DFT results

formula  symmetry  theory  remark  result
Cu2Al2TeS3  C2  r2SCAN  -  C46 0.4 GPa
triclinic Ir₃Sc₁₂Br₁₆  No. 2  r2SCAN+rVV10  -  C45 0.3 GPa; C46 0.2 GPa; C56 1.5 GPa
monoclinic Pt₂Pd₃Ta₂  No. 12  r2SCAN  -  C46 4.9 GPa
tetragonal Ru₃Nb₂Ca  No. 123  r2SCAN  -  C11 304 GPa; C12 87.6 GPa; C13 77.1 GPa; C33 212 GPa; C44 58.7 GPa; C66 76.1 GPa
monoclinic BaS₃O₉  No. 4  r2SCAN  -  C44 10.0 GPa; C55 16.5 GPa; C66 12.2 GPa; C15 -3.7 GPa; C25 3.2 GPa; C35 5.7 GPa
Ga3AlSb4  P-43m  r2SCAN+rVV10  -  C11 88.1 GPa; C12 40.3 GPa; C44 43.2 GPa
trigonal Bi₂CaO₆  No. 162  r2SCAN  -  C11 200 GPa; C12 104 GPa; C13 53.6 GPa; C33 90.7 GPa; C44 41.9 GPa; C15 7.3 GPa
NaCaAlF6·H2O  P21/c  r2SCAN  -  C44 32.2 GPa; C55 33.6 GPa; C66 46.5 GPa; C15 -6.0 GPa; C25 -1.1 GPa; C35 -7.9 GPa
K2SeO4  Pnma  r2SCAN  elastically unstable  C44 -2.4 GPa; C55 17.4 GPa; C66 15.2 GPa
La6As5P  C2/m  r2SCAN+rVV10  -  C44 58.7 GPa; C55 58.5 GPa; C66 45.7 GPa; C15 -18.0 GPa; C25 18.1 GPa; C35 0.0 GPa
rhombohedral NiP₂O₇  No. 148  r2SCAN+U  -  C11 160 GPa; C12 12.6 GPa; C13 59.7 GPa; C33 299 GPa; C44 55.1 GPa; C14 -15.9 GPa
cubic K₂Zn₂S₃O₁₂  No. 198  r2SCAN  -  C11 108 GPa; C12 38.3 GPa; C44 30.0 GPa